Simulation summary

According to a mean-field microkinetic model on rev-vdW-DF2 (worse than guessing on published processes), thermal ALD of Ru on Ru(0001) from Ru(EtCp)(dmpd), then H2 (doses: 10 Pa for 2 s then 100 Pa for 10 s, with 5 s purges, dmpd: 2,4-dimethylpentadienyl) (remark: this model missed its lab check; the model has no sink for the precursor's carbon, so any that stays limits growth; no growth of Ru, with solid C favoured; that may be false, as this functional puts deposition too far uphill; not yet steady) has a net Ru atom uptake per ALD cycle at 100 °C of 0.00 atoms/nm² and a net Ru atom uptake per ALD cycle at 200 °C of 0.00 atoms/nm².